Simulation summary

Crystal, System, Method, Remark, "Trap energy ET − EV for the +1/0 transition, with EV of 4H-SiC [eV]"
C vacancy with added 4 H near the interface of SiO2 on the polar faces of 4H-SiC, "3.8 Å into the 4H-SiC from interface 1, the Si face, (0001), of 4H-SiC against SiO2", r²SCAN, one site in one model; one charge is only metastable; the same calculation in HSE06 missed its lab check, -0.69